At the GGA-PBE level, GaIn3Li4Se8 [R3m] (-0.5% biaxial strain in the (0001) plane) shows a cell length a of 8.325 Å, a c of 20.91 Å, a theoretical density of 4.261 g/cm^3, an average distance from each atom to its closest neighbor of 2.485 Å, a shortest Ga–neighbor distance in the first coordination shell of 2.327 Å and a d_max from Ga to its first coordination shell of 2.566 Å. According to GGA-PBEsol, As3In4Sb [Pmm2] has a cell volume per atom of 30 Å³ per atom. At the GW (G₀W₀@PBE) level, rock-salt PbSe (at 0.5 GPa) shows a computed smallest direct gap of 0.569 eV. In the lab, PbSe (rocksalt, Fm-3m) at ambient pressure shows a smallest direct gap of 0.29 eV (300 K). At the GGA-PBE level, GdTaP2Cl2 [R-3m] shows a cell volume per atom of 22 Å³ per atom. At the vdW-DF level, S4VZr [P-6m2] (on the lattice of ZrMoS4) (remark: doubtful) shows a density of states within about 0.2 eV of the Fermi energy of 0.118 states/eV per atom and a spin polarisation near the Fermi level of 48.38 %. According to GGA-PBEsol, a 2D slab of AsBiSeTe2 has an average distance from each atom to its closest neighbor of 2.837 Å, a thickness between the outermost atoms of 6.996 Å, a cell length a of 4.084 Å, a unit-cell edge length b of 7.180 Å and a mean distance d_avg of the 6 nearest atoms from the As site of 2.861 Å. According to GGA-PBE, GeIrMoSi [Pmm2] has a theoretical density of 11.29 g/cm^3, an average distance from each atom to its closest neighbor of 2.618 Å, a cell length a of 3.057 Å, a unit-cell edge length b of 4.320 Å, a c of 13.00 Å and a mean distance d_avg of the 14 nearest atoms from the Ir site of 2.830 Å. At the LDA level, HfN2Nb [P4/mmm] shows a density of states within about 0.2 eV of the Fermi energy of 0.441 states/eV per atom and a Fermi-surface average of v_F of 8.384 10⁵ m/s.